DFT (PBEsol) run on amorphous SiO2 surface carrying 4.1 × 10¹⁴ OH/cm², band of the scissor of CH2 bonded to C and O (mixed with the antisymmetric deformation of CH3 bonded to C; one mode per cell) at the reacting site after the step O-H* + SiMe3(OEt) → O-SiMe2(OEt)* + CH4, in-plane cell area of 1.5 nm² (remark: such values missed their lab check in r2SCAN+rVV10; one small patch, and a learned potential made the glass; the product may have lower forms) finished: harmonic wavenumber = 1441 cm-1
DFT (PBEsol) run on β-Si3N4(0001) surface terminated with 6.0 NH2 and 6.0 NH per nm², band of the Hf-N stretch of N bonded to two C and Hf (mixed with the rock of CH3 bonded to N; one mode per cell) at the reacting site before the step N-Hf(NH2)(NMe2)2* + NH3 → N-Hf(NH2)2(NMe2)* + HNMe2 (earlier: Hf(NMe2)4 binds at N-H and loses NMe2 as HNMe2, then NH3 replaces the grafted group's NMe2 with NH2, releasing HNMe2), in-plane cell area of 1.5 nm² (remark: such values missed their lab check in r2SCAN+rVV10) finished: harmonic wavenumber = 512 cm-1